DFT results

Crystal  Symmetry  System  Theory  Result
Fe5Pt4Pd intermetallic  P4/mmm, no. 123  (110) facet, 3.8 Å thick  PBEsol+DMFT  largest lasting magnetic moment of any d shell in the paramagnetic regime 2.901 μ_B; largest instantaneous d-shell magnetic moment 3.014 μ_B
VScP2O8  C2/m, no. 12  neutral oxygen monovacancy (v(O)) (site 2 of 3), simulation box of 36 atoms  PBEsol+DMFT  largest lasting magnetic moment of any d shell in the paramagnetic regime 1.977 μ_B; largest instantaneous d-shell magnetic moment 2.160 μ_B
BaFeSi3 (barium iron silicide)  I4mm, no. 107  (100) facet, 10.6 Å thick  PBEsol+DMFT  largest lasting magnetic moment of any d shell in the paramagnetic regime 1.929 μ_B; largest instantaneous d-shell magnetic moment 2.333 μ_B; quasiparticle mass renormalisation 2.384
Hf2CoN2  I4/mmm  (001) surface, 11.6 Å film  PBEsol+DMFT  largest lasting magnetic moment of any d shell in the paramagnetic regime 0.436 μ_B; largest instantaneous d-shell magnetic moment 1.426 μ_B; quasiparticle mass renormalisation 1.776